{"compound": "SnPbTe2", "space_group": "P4/mmm, No. 123", "method": "r2SCAN+rVV10", "energy of mixing ΔE_mix (reference states: PbTe and SnTe, both in space group Fm-3m) [meV per atom]": 7.322}